| crystal | symmetry | case | theory | remark | result |
|---|---|---|---|---|---|
| ordered Ca0.25Sr0.75 (111) | #221 | 3.4 Å thick | PW91 | - | specific surface energy 0.51 J/m² |
| ScTaC2 (11-20) | #166 | 6.3 Å thick | PET-OMAD-S (machine-learned potential) | - | specific surface energy 3.22 J/m² |
| VMoN2 (10-10) | #164 | 9.6 Å thick | DFT-PBEsol | - | specific surface energy 2.38 J/m² |
| HfNbN2 (11-20) | #164 | 7.5 Å thick | DFT-PBE | - | work function 3.50 eV |
| RuCuAl4 (100) | #129 | 8.3 Å thick | DFT-PBE | - | average nearest-neighbor distance ⟨dNN⟩ 2.459 Å; extent of the slab's atomic coordinates along the surface normal 7.264 Å; closest atom–atom distance 2.409 Å |
| In6PN5 (10-10) | #157 | 16.4 Å thick | DFT (LDA) | - | computed band gap 0.26 eV |
| PtNiZn2 (110) | #47 | 6.4 Å thick | PET-OMat-S (machine-learned potential) | - | specific surface energy 1.28 J/m² |
| FeB-type LaSi | Pnma | (001) surface, 5.9 Å film | PBE+D3 | - | specific surface energy 1.23 J/m² |
| ordered NiPtGe0.5Si1.5 | #6 | - | optB88-vdW | doubtful: it includes the strain energy of another functional's geometry | formation enthalpy -0.46 eV/atom |
| TiMoS2Se2 | #156 | Sb(Se) (next to 3 Ti), 1 out of 8 | r²SCAN+rVV10 | - | mean density of states in a window of roughly ±0.4 eV centred on EF 0.309 states/eV per atom |
| BiRuO3 | R3c | (11-20) surface, 8.7 Å film | DFT-r2SCAN | doubtful: it includes the strain energy of another functional's geometry | specific surface energy 1.11 J/m² |
| ZrGeTe | #129 | Se(Te), 1 out of 8 | DFT-PBE | doubtful | lattice parameter c 8.798 Å |
| PdNiSi2 (100) | #31 | 5.1 Å thick | DFT-PBE | doubtful: it includes the strain energy of another functional's geometry | specific surface energy 1.62 J/m² |
| Pd | Fm-3m | - | DFT-PBEsol | - | mean density of states in a window of roughly ±0.2 eV centred on EF 2.261 states/eV per atom; avg. Fermi velocity vF 2.778 10⁵ m/s |
| FePtNi4 | P3m1 | - | DFT-PBEsol | - | mean density of states in a window of roughly ±0.4 eV centred on EF 1.311 states/eV per atom; spin polarization ratio near the Fermi energy -56.46 %; maximum local spin moment 2.511 μB |
| Fe5Ni | #65 | - | MACE-MPA-0 (machine-learned potential) | - | lowest zone-center optical phonon frequency (negative if imaginary) 141.3 cm^-1 |
| B-Nb2O5 | - | N(O) (next to 1 Nb), 1 out of 20 | DFT (LDA) | - | net spin magnetisation per cell 1 μB; maximum local spin moment 0.611 μB |
| Sr2HfSnO6 | #87 | - | DFT-PBE | - | lattice parameter along the a axis 5.772 Å; lattice parameter c 8.311 Å; density 6.818 g/cm3; average nearest-neighbor distance ⟨dNN⟩ 2.188 Å; closest atom–atom distance 2.073 Å |
| tetragonal WSi2 (110) | - | 6.8 Å thick | DFT-PBE | doubtful: it includes the strain energy of another functional's geometry | specific surface energy 2.25 J/m² |
| ordered Fe3Al0.5In0.5C | #225 | - | AM05 | - | formation enthalpy -0.12 eV/atom |
| ordered Hf0.5Zr0.5O2 | #88 | neutral V(Hf), 24-atom supercell | vdW-DF-cx | - | net spin magnetisation per cell 0.065 μB; maximum local spin moment 0.026 μB |
| ordered In0.6Al0.4P0.6As0.4 (11-20) | #160 | 4.1 Å thick | DFT-PBEsol | - | computed Eg (direct) 1.964 eV |
| ordered AlAs0.75P0.25 | #215 | - | DFT-PBEsol | - | atomic volume 22.3 Å3/atom |
| rutile GeO2 | P42/mnm | (101) surface, 9.7 Å film | DFT (LDA) | doubtful: it includes the strain energy of another functional's geometry | specific surface energy 1.91 J/m² |